Computed values

Within r2SCAN meta-GGA, ordered SnS0.25SeTe0.75 (No. 6) (remark: doubtful: it includes the strain energy of another functional's geometry) is found to have a formation energy from the elements of -0.16 eV atom⁻¹.

LaBiAl2O6 (No. 123) was studied in DFT (PBEsol) (remark: doubtful), where its directionally averaged hole effective mass (harmonic mean) equals 1.250 m0.